- KPb2F5 [Cmcm, orthorhombic]: r2SCAN mean Bader basin volume (K) 19.9 Å³, mean Bader basin volume (Pb) 23.6 Å³, mean Bader basin volume (F) 17.8 Å³